When a nanosheet of magnesium cadmium chloride (MgCdCl4) is calculated with PBEsol (remark: without LO-TO splitting), the ω_max(Γ) is 331 1/cm.

When Fe2CoNi intermetallic in P3m1, trigonal is calculated with EAM (force field), the lowest ω_opt(Γ) (< 0 if imaginary) is 76.44 1/cm.